DFT results

Task: estimate the HSE06 result for ordered In2CS0.5Te0.25Se0.25 (Imm2, orthorhombic).
Answer: density of states within about 0.4 eV of the Fermi level 0.148 states/eV per atom

Task: estimate the rMS-RPBEl result for ordered ZrPtSe3.5Te0.5 (P3m1, trigonal) (+3.6% shear strain between [1-100] and [11-20]).
Answer: density of states within about 0.4 eV of the Fermi level 0.203 states/eV per atom